Computed values

Task: estimate the DFT-r2SCAN result for Ca diffusion via vacancies in Ru₂Al₃ (space group I4/mmm, #139) (on Al's site, paired with a vacancy of Al).
Answer: Bader charge on Ca in the most stable configuration 1.15 e, magnetic moment of Ca in the lowest-energy state 0 μB, defect-induced volume change upon relaxation, lowest-energy state 3.8 Å^3, shortest Ca-Ru distance in the lowest-energy state 2.65 Å and shortest Ca-Al distance in the lowest-energy state 2.73 Å